First-principles data

Compound; Space group; Theory; Bulk modulus [GPa]
Pt3Gd; Pm-3m, cubic; DFT (r2SCAN); 181
CuAu6In2; P42/mnm; DFT (r2SCAN); 130
AgCa2Si3; Fmmm, orthorhombic; DFT (r2SCAN); 68
AgCdInS3; Pna21; DFT (r2SCAN); 59